Ir4SiGe (space group Pmn2_1, orthorhombic) by PET-OMat-S (machine-learned potential) -> lowest optical phonon frequency at Γ (imaginary shown as negative) 80.44 1/cm
Cu2AgBr4 (space group P-42m, tetragonal), at a pressure of 1 GPa by PBEsol -> atomic volume 24.9 A^3/atom
TlBa2PCl2 (space group P-6m2, hexagonal), +4.5% biaxial (0001) strain at constant perpendicular cell length by MS2 -> strain-induced change in total energy 26.19 meV/atom, average of the two in-plane principal stresses (tension taken as positive) 2.607 GPa
WMoC2 (space group P-6m2, hexagonal) by MACE-MPA-0 (machine-learned potential) -> atomic volume 10.3 A^3/atom
RuPd3Te6 (space group Cm, monoclinic) by PBEsol -> DOS within ~0.2 eV of E_F 0.554 states/eV per atom
Ga4In3P6As (space group R3m, rhombohedral) by PET-OMAD-S (machine-learned potential) -> lowest optical phonon frequency at Γ (imaginary shown as negative) 32.25 1/cm
Ga3Mg3Si2SbO14 (space group P321, trigonal) by revTPSS (remark: doubtful: it includes the strain energy of another functional's geometry) -> formation energy per atom -2.27 eV atom⁻¹
C6H7N3OS (space group P2_1/c, monoclinic) by DD-r2SCANH -> theoretical energy gap 4.78 eV